Within r²SCAN+rVV10, Y7CoCl12 (R-3) is found to have a nearest neighbours (Y–Co) of 2.55 Å and a nearest neighbours (Y–Cl) of 2.65 Å.